Computed values

hexagonal Bi2NiZr6 [#189] was studied in HISS, where its calculated band gap equals 0.00 eV.
monoclinic Al2Ga2S5Se [#5] was studied in DFT-r2SCAN, where its calculated band gap equals 1.49 eV.